First-principles data

Q: What does r2SCAN+U give for trigonal LiPbVCl6 (P312, trigonal)?
A: The ΔE to next VB (same spin) is 0.04 eV.

Task: estimate the r2SCAN+rVV10 result for orthorhombic UBrCl2 (Cmcm, orthorhombic).
Answer: ΔE to next VB (same spin) 0.00 eV